DFT results

Crystal; Space group; Case; Theory; Remark; Result
amorphous indium-gallium oxide (1:5 In:Ga); -; "O atom (neighbours Ga at 1.84 Å (which has 4 O), Ga at 1.92 Å (5 O), Ga at 2.01 Å (6 O); 2.8 Å from the defect) at an O vacancy holding one H (charge -1; as H on metal; the missing O was bonded to 3 Ga; nearest metals Ga at 1.9 Å, Ga at 2.1 Å, Ga at 2.2 Å, Ga at 3.2 Å and Ga at 3.3 Å)"; HSE06 on r2SCAN geometries; "such values missed their lab check; a learned potential made the glass; metals trap two of the electrons, and in HSE06 such forms are almost never as stable as charge +1"; "¹⁷O quadrupolar coupling constant C_Q 4.72 MHz; asymmetry parameter η of the electric field gradient tensor 0.52"
polar Pca2₁ ZrO2 with cation-site Ta and anion-site N fractions of 6.25% and 3.12% respectively; -; cell relaxed to zero stress, single Zr30Ta2O62N2 SQS, lowest-energy polarization inversion path found with no imposed uniformity, 32 f.u.; r2SCAN+rVV10; not checked against measurements; transition-state energy for polarization switching, relative to the initial polar state 41.9 meV per formula unit
aqueous cleavage of the Si-H bond of Si(CH3)3-H (a cluster model of hydrogen-rich SiC or SiCO) by HF; -; 3 more waters included explicitly, 1 mol dm⁻³ etchant, proceeds directly with no adduct; LC-ωPBE-D3(BJ)/SMD//B3LYP-D4; this method missed its lab check; "ΔG‡ at 25 °C (maximum rise in G from the reactants or any prior minimum) 131.3 kJ mol⁻¹; log10 k (Eyring, per bond, k in s⁻¹, 25 °C, 1 M etchant) -10.2"
TaC; Fm-3m; Os migration by the vacancy mechanism, on C's site, paired with a vacancy of C, rich limits set by the pure elements or spontaneous vacancies, ignoring other compounds; RPBE on r2SCAN geometries; "the same calculation in r2SCAN missed its lab check; diffusion in real samples may be far faster"; "diffusion activation energy at the equilibrium vacancy concentration under Ta-rich conditions 2.30 eV; diffusion activation energy at the equilibrium vacancy concentration under C-rich conditions 2.71 eV"
a-In–Ga–Zn–O with cation ratio In:Ga:Zn = 2:1:3; -; "H atom (of a hydroxyl; nearest O at 0.996 and 1.63 Å; its O has Ga at 1.87 Å (which has 4 O), In at 2.17 Å (5 O)) at an O vacancy holding two H (charge +2; as one H on metal and a hydroxyl; the missing O was bonded to 1 Ga and 3 Zn; nearest metals Zn at 1.9 Å, Zn at 2.0 Å, Zn at 2.3 Å, Ga at 3.1 Å and Zn at 3.4 Å)"; LAK on r2SCAN geometries; "such values missed their lab check, which had only other elements; a learned potential made the glass"; "nuclear quadrupole coupling constant C_Q of ²H 0.198 MHz; asymmetry parameter η of the electric field gradient tensor 0.08"
O-covered Pd(111) at a coverage of 5.1 O atoms/nm², starting from the clean surface; -; reaction H2O(g) → O(surface) + H2(g), 0.79 nm² slab cell; RPBE//r2SCAN+rVV10; "r2SCAN+rVV10 missed its lab check; a rebuilt layer, which a real surface needn't reach; its electronic state is in doubt; r2SCAN+rVV10's magnetism here may be an artefact"; cumulative average reaction energy up to this coverage, starting from zero 1.61 eV
ZrSiO4; No. 141; iron substitutional on silicon; r2SCAN; -; "nearest-neighbor Fe-O distance (charge state +2) 1.64 Å; displacement of Fe from the lattice site in charge state +2 0.00 Å; nearest-neighbor Fe-O distance (charge state +1) 1.69 Å; displacement of Fe from the lattice site in charge state +1 0.00 Å; nearest-neighbor Fe-O distance (charge state 0) 1.75 Å; displacement of Fe from the lattice site in charge state 0 0.00 Å"
β-Si3N4; P63/m; C on Si's site next to Ti on Si's site, net spin 0 μB at charge -2 and 1 μB at charge -3, in a metastable form at charge -2; DD-r2SCAN; "it has rearranged away from the named sites; such values missed their lab check"; "Franck–Condon relaxation energy in charge state -2 after a vertical transition from charge state -3 0.74 eV; Huang–Rhys factor in charge state -2, starting from the geometry of charge state -3 10; energy of the effective phonon mode at charge -2, 1D configuration coordinate for the -2/-3 transition 61 meV; Franck–Condon relaxation energy in charge state -3 after a vertical transition from charge state -2 0.76 eV; Huang–Rhys factor in charge state -3, starting from the geometry of charge state -2 11; energy of the effective phonon mode at charge -3, 1D configuration coordinate for the -2/-3 transition 58 meV"
WSe2; -; recoiling Se atom, 2H polytype, bonded to 3 W, 168-atom cell at 0 K, at r2SCAN+rVV10's lattice, kicked about 3° off [11-20], 47° from pointing at a bonded neighbour, on a line that passes 0.2 Å from the Se atom 3.3 Å ahead; r2SCAN molecular dynamics; -; "peak kinetic energy of the most energetic secondary recoil for a primary recoil of 27.1 eV 11.7 eV; peak kinetic energy of the most energetic secondary recoil for a primary recoil of 29.7 eV 13.7 eV"
BN; F-43m; Si on B's site next to a vacancy of B, charge +1, spin 3/2, about Cs symmetry, nucleus: B with 4 N at 1.53 to 1.58 Å, 3.1 Å from the atom with the most spin, mean of 4 alike; HSE06; in a test radical the isotropic part was over 25% off the all-electron value; "¹¹B isotropic HFCC -6.76 MHz; axial part b of the boron-11 hyperfine tensor (where A∥ = a + 2b) 1.07 MHz"
alpha-quartz SiO2; No. 154; germanium substitutional on silicon paired with a hafnium substitutional on silicon, charge -1, spin 1/2, about C1 symmetry, nucleus: O with 1 Si at 1.59 Å and 1 Ge at 1.81 Å, 1.81 Å from the atom with the most spin; DD-PBE0 on HSE06 geometries; a lower, rearranged state exists; "isotropic hyperfine interaction with the oxygen-17 nucleus -51.5 MHz; uniaxial hyperfine constant b of the oxygen-17 nucleus (A∥ = a + 2b) -6.99 MHz; C_Q(¹⁷O) -5.42 MHz; Voronoi spin population of the atom 0.043 electrons"
amorphous indium-zinc oxide (1:1 In:Zn); -; O atom (neighbours Zn at 2.11 Å (which has 4 O), In at 2.14 Å (6 O), In at 2.23 Å (5 O), In at 2.26 Å (5 O)), pristine structure from quench run 7, 1 eV line broadening, absolute energy scale set by the measured peak of ZnO; r2SCAN with half a core hole; "not checked against measurements; a learned potential made the glass"; "O K-edge XAS peak cross-section (1st of 3 peaks) 1.09 Mb; O K-edge XAS intensity at the top of peak 2 of 3 (as a cross section) 0.84 Mb; photoabsorption cross-section σ at the 3rd of 3 O K-edge peaks 0.51 Mb"
Ca- and W-codoped o-ZrO2 (Pca2₁), Ca at 3.12% and W at 3.12% of the cation sublattice; -; 0 GPa, Zr30CaWO64 quasirandom supercell, single configuration; HSE06; not checked against measurements; mean high-frequency relative permittivity 4.69
Co; No. 194; one carbon atom captured by a single vacancy, FM, C with 5 Co neighbors, vacancy formation energy included, C chemical potential from CH4/H2; PBEsol on rescaled RPBE geometries; not checked against measurements; "solution energy E_sol excluding zero-point energy 3.74 eV; dissolution energy with RPBE zero-point correction 3.19 eV"
Ta; No. 229; randomly distributed Ru_Ta substitutional defects, concentration of 6.0 per 100 host sites; PBEsol; -; "shortest Ru–Ru distance 2.90 Å; minimum interatomic distance r_min for Ru-Ta pairs 2.70 Å; shortest Ta–Ta distance 2.74 Å"
rhombohedral perovskite LaAlO3; -; bromine at an interstitial site, in the lowest-energy configuration along its migration path; r2SCAN; "rough, as the host's stress is far from linear; a rival form or path lies close; not checked against measurements"; "lowest of the three principal elastic dipole components, charge -1, Fermi level pinned to the VBM (positive = lattice dilation) 25.0 eV; middle of the three eigenvalues of the elastic dipole P, charge state q = -1, Fermi level pinned at the VBM, P > 0 for expansion 50.3 eV; maximum principal elastic dipole, charge -1, E_F − E_VBM = 0 (positive for expansion) 54.1 eV"